| Compound | Case | Functional | Remark | Ta Bader charge (ground state) [e] | Bader charge on Ta in the core-hole state, including the charge of the hole [e] |
|---|---|---|---|---|---|
| pristine tantalum (110) substrate | surface Ta atom (bonded to 10 Ta, and to Ge of the adsorbate; 0.1 Å above the adsorbate-free surface's top heavy atom) beside reacted GeH4 (split into GeH (on Ta) and 3 × H (on Ta)), surface coverage 0.81 nm⁻² | r²SCAN on r²SCAN+rVV10 geometries | other products may be lower | 0.11 | -0.61 |
| clean (100) facet of the cubic polymorph of TaN (distorted structure) | surface Ta atom (bonded to 5 N, and to Cl of the adsorbate; 0.6 Å below the adsorbate-free surface's top heavy atom) beside intact adsorbed AlMe2Cl, surface coverage 0.65 nm⁻² | r²SCAN on r²SCAN+rVV10 geometries | the thin slab distorts; the surface is metastable, as it has a lower form | 1.74 | 1.23 |